Calculated properties

PBE+D3(BJ) gives a sheet of ZrSSe (space group No. 164) (4L) a calculated E_g (direct) of 1.177 eV.
HSE06@PBE predicts that Hf4ZrSe10 (space group No. 12) has a calculated E_g (direct) of 1.620 eV.